Within r²SCANh, Ag8Ge4TeSe4S7 [P1] is found to have an average volume per atom of 24.1 Å³/atom.
Within r²SCAN+rVV10, orthorhombic Ca2Si [Pnma] is found to have an average volume per atom of 27.3 Å³/atom.